crystal & symmetry & case & method & remark & result \\
\hline
silicon (Si) & - & Ga–As defect pair (GaSi–AsSi), lowest-energy configuration for each charge state & hybrid DFT (HSE06) & - & relaxation volume of the defect with charge 0 5.4 Å^3; slope of the defect formation energy versus biaxial strain in the (001) plane (tensile positive) for charge state 0 -41 meV/%; strain derivative of the defect formation energy under uniaxial tension along [110], charge state 0 -19 meV/% \\
HfZrO4 & Pc & Ti on Hf's site, an ordered alloy, in its lowest form at each charge & DD-r2SCAN & not checked against measurements & relaxation volume of the defect with charge 0 -4.0 Å^3; slope of the defect formation energy versus biaxial strain in the (001) plane (tensile positive) for charge state 0 79 meV/%; strain derivative of the defect formation energy under uniaxial tension along [100], charge state 0 9 meV/% \\